When the reaction O-AlMe(OiPr)* + H2O → O-Al(OH)(OiPr)* + CH4 (co-reactant's ligand exchange; following O-H* + AlMe2(OiPr) → O-AlMe(OiPr)* + CH4; the grafted Al is bonded to one O and one OH of the surface) on α-Al₂O₃(0001), hydroxylated, 15.3 bridging OH groups/nm² (1.37 nm² cell) is calculated with r2SCAN+rVV10, the Bader charge of the reacting Al atom at the transition state is 2.58 e, the Bader charge of the reacting C atom at the transition state is -0.57 e, the Bader charge of the reacting O atom at the transition state is -1.28 e and the Bader charge of the reacting H atom at the transition state is 0.49 e.